Crystal; Case; Method; Remark; Frozen-atom removal energy (to take neutral SiH far away with every atom frozen) [eV]
Si(111), with one H on each top Si atom; recoil ejection of SiH from the surface, kick 25° from the outward normal at a random open azimuth to the group SiH as a whole, which has 3 Si-Si bonds to the surface and whose Si lies 1.50 Å below the highest atom, 1.15 nm² cell at 0 K; r²SCAN; this method missed its lab check on differences between elements' cohesive energies; 6.95